Simulation summary

crystal  symmetry  functional  remark  energy of mixing from Lu2GeTe and Lu2SnTe in the I-42d structure [meV/atom]
Lu4SnGeTe2  I-4  DFT (PBEsol)  doubtful: the cell and its end members may not have kept one structure  0.133